DFT results

According to r²SCAN+rVV10, copper dialuminide (110) (I4/mcm) grown on yttrium orthosilicate (11-1) (C2/c) has a shortest interatomic distance across the interface of 1.79 Å and an interfacial dipole energy of 2.04 eV.

According to r²SCAN+rVV10, RbHoO₂ (10-14) (R-3m) grown on copper gallium sulfide (110) (I-42d) has a work of separation W_sep of 0.750 J m⁻², a shortest interatomic distance across the interface of 1.83 Å and an interfacial dipole energy of -2.24 eV.

According to r²SCAN+rVV10 with HSE06 band edges, TaRu (101) (P4/mmm) deposited on zinc telluride (100) (F-43m) (remark: this method failed a lab check: a barrier's change between two metals on one substrate) has an electron barrier height of 1.52 eV and a hole barrier height of 0.518 eV.

At the r²SCAN+rVV10 level, R-3 Pd20Te7(01-12) on P-4m2 HgCdTe2(100) [zincblende (110)] shows a shortest interatomic distance across the interface of 2.55 Å and an interfacial dipole energy of -0.133 eV.

At the r2SCAN level, the a-SiO₂/a-HfO₂ heterostructure with a ternary oxide interlayer of 75 cation% Ce and 25 cation% La (remark: a learned potential made the glass) shows a ΔVt of -0.489 V and an extra thickness of 2.97 Å.

At the r²SCAN+rVV10 with HSE06 band edges level, aluminum (100) (Fm-3m) deposited on KPrS₂ (10-14) (R-3m), fit 2 (remark: this method failed a lab check: a barrier's change between two metals on one substrate; 4f levels left out) shows an electron barrier height of 0.848 eV and a hole barrier height of 2.23 eV.

At the r²SCAN+rVV10 with HSE06 band edges level, nickel (110) (Fm-3m) deposited on germanium dioxide (100) (P4₂/mnm) (remark: this method failed a lab check: a barrier's change between two metals on one substrate) shows an electron barrier height of 0.817 eV and a hole barrier height of 2.93 eV.

At the r²SCAN+rVV10 level, Fm-3m Rh(111) on P-3m1 CaMg2Bi2(0001) (remark: this method failed a lab check: work of separation) shows a work of separation W_sep of 2.27 J m⁻².